First-principles data

formula	space group	system	functional	remark	surface energy γ [J/m2]
YNiSn	P-62m	(10-10) slab, 18.7 Å thick film	r²SCAN+rVV10	doubtful: it includes the strain energy of another functional's geometry	1.7
Hf2ZnN	R-3m	(11-20) slab, 9.6 Å thick film	DFT (LDA)	doubtful: it includes the strain energy of another functional's geometry	2.6
YAg2Al	Fm-3m	(1 1 0) slab, 4.8 Å thick film	DFT-r2SCAN	-	1.1
ScAl2Si	I-4m2	(1 0 0) slab, 5.8 Å thick film	DFT-HSE06	doubtful: it includes the strain energy of another functional's geometry	1.3